Relaxed structures from a DFT study of C on O's site next to Mo on In's site in In2O3 (Ia-3)

They can include metastable forms and reference structures, such as a clean host or a free molecule. Learned potentials proposed many of the starting structures, and made any amorphous part.

A periodic cell (CIn63MoO95, charge +1), relaxed in r2SCAN:
160
Lattice="-10.1569 0 10.1569 -10.1569 0 -10.1569 0 -10.1569 -10.1569" pbc="T T T"
O -8.958 -9.046 -16.784
O -11.722 -8.956 -16.342
In -10.157 -7.618 -15.57
In -7.609 -9.813 -15.226
O -13.676 -8.967 -14.143
O -9.043 -8.588 -13.999
O -11.269 -6.637 -14.002
O -6.307 -9.025 -13.627
In -4.744 -10.155 -12.685
In -12.696 -7.647 -12.742
In -7.639 -7.569 -12.707
In -10.445 -5.075 -12.717
O -11.337 -9.011 -11.785
O -8.923 -6.15 -11.757
O -14.101 -8.574 -11.373
O -6.186 -6.655 -11.369
O -3.957 -8.593 -11.349
O -11.275 -3.599 -11.348
O -8.792 -8.836 -11.088
O -11.548 -6.431 -11.105
Mo -10.227 -7.671 -10.377
In -12.709 -9.819 -10.196
In -2.54 -9.819 -10.156
In -7.597 -5.401 -10.199
In -12.694 -4.746 -10.13
In -15.24 -7.62 -9.819
In -5.074 -7.616 -9.82
In -10.156 -2.553 -9.818
O -6.665 -8.955 -9.065
O -9.07 -6.681 -9.119
O -13.675 -6.272 -9.058
O -11.722 -1.208 -9.054
O -16.803 -8.962 -9.035
O -1.12 -8.592 -8.953
C -11.085 -8.462 -9.037
O -3.518 -6.272 -9.034
O -8.592 -3.916 -9.027
O -14.121 -3.507 -8.955
O -14.024 -9.044 -8.607
O -3.889 -9.038 -8.586
O -16.434 -6.2 -8.586
O -6.303 -6.196 -8.6
O -11.355 -3.964 -8.584
O -8.96 -1.13 -8.587
In -17.776 -7.619 -7.61
In -12.694 -7.618 -7.609
In -7.605 -7.626 -7.626
In -2.543 -7.618 -7.612
In -14.894 -5.081 -7.618
In -9.819 -5.056 -7.605
In -4.742 -5.076 -7.621
In -12.699 -2.536 -7.62
In -7.612 -2.539 -7.616
In -10.496 -0.002 -7.618
O -16.432 -3.966 -6.654
O -14.038 -1.119 -6.658
O -8.942 -9.028 -6.645
O -11.342 -6.184 -6.644
O -1.2 -6.194 -6.631
O -6.276 -3.963 -6.649
O -16.346 -8.59 -6.265
O -6.185 -8.587 -6.29
O -14.11 -6.657 -6.286
O -3.966 -6.638 -6.27
O -8.582 -6.267 -6.258
O -9.036 -3.504 -6.269
O -11.27 -1.572 -6.284
O -11.725 -8.958 -6.158
O -18.75 -6.281 -6.183
O -13.664 -3.886 -6.197
O -3.51 -3.874 -6.194
O -6.647 -1.197 -6.19
In -10.154 -7.615 -5.419
In -15.235 -2.541 -5.431
In -5.078 -2.536 -5.419
In -7.611 -9.81 -5.079
In -12.693 -5.422 -5.077
In -2.542 -5.41 -5.078
In -17.77 -4.728 -5.089
In -7.615 -4.73 -5.081
In -12.702 -0.352 -5.094
In -15.235 -7.616 -4.73
In -5.084 -7.613 -4.743
In -10.161 -2.544 -4.736
O -13.686 -8.963 -3.952
O -16.797 -6.265 -3.977
O -6.651 -6.273 -3.973
O -11.723 -3.884 -3.964
O -1.558 -3.888 -3.956
O -8.594 -1.193 -3.96
O -9.037 -8.578 -3.881
O -11.269 -6.646 -3.878
O -16.345 -3.503 -3.887
O -6.193 -3.505 -3.875
O -14.123 -1.573 -3.889
O -3.968 -1.575 -3.868
O -6.275 -9.031 -3.514
O -14.033 -6.195 -3.514
O -3.867 -6.198 -3.491
O -8.956 -3.957 -3.503
O -19.101 -3.938 -3.53
O -11.37 -1.122 -3.52
In -15.569 -5.069 -2.554
In -12.703 -2.55 -2.551
In -17.765 -2.524 -2.553
In -14.901 -0.005 -2.559
In -9.842 -0.009 -2.57
In -9.816 -10.155 -2.539
In -12.694 -7.618 -2.538
In -7.622 -7.617 -2.537
In -10.498 -5.079 -2.534
In -5.427 -5.079 -2.537
In -2.542 -2.559 -2.535
In -7.617 -2.528 -2.536
O -11.355 -9.042 -1.569
O -8.959 -6.196 -1.565
O -14.032 -3.962 -1.569
O -3.864 -3.998 -1.554
O -16.436 -1.104 -1.57
O -6.304 -1.085 -1.55
O -6.195 -6.648 -1.201
O -11.265 -3.497 -1.2
O -19.208 -1.588 -1.2
O -9.05 -1.504 -1.198
O -8.589 -8.966 -1.113
O -11.728 -6.273 -1.111
O -16.79 -3.864 -1.129
O -6.646 -3.87 -1.115
O -13.669 -1.193 -1.136
O -3.515 -1.215 -1.114
In -10.159 -7.62 -0.339
In -15.232 -2.533 -0.346
In -5.083 -2.538 -0.336
In -7.62 -5.423 0.002
In -12.695 -4.731 0.003
In -17.779 -0.347 0.003
In -7.65 -0.341 0.032
In -10.163 -2.533 0.344
O -8.594 -3.882 1.104
O -11.738 -1.17 1.104
O -9.044 -6.652 1.206
O -14.122 -3.504 1.196
O -16.352 -1.571 1.197
O -6.201 -1.567 1.201
O -11.359 -3.95 1.574
O -8.965 -1.14 1.588
In -9.819 -5.079 2.539
In -7.616 -2.551 2.54
In -12.705 -2.529 2.538
In -15.576 0.001 2.54
In -5.423 -0.005 2.536
In -10.49 -0.007 2.563
O -14.037 -1.107 3.515
O -9.045 -3.512 3.873
O -11.274 -1.566 3.879
O -6.648 -1.197 3.961
In -12.701 -0.345 5.096
In -10.153 -2.532 5.416
O -8.59 -1.183 6.193
O -11.358 -1.132 6.662
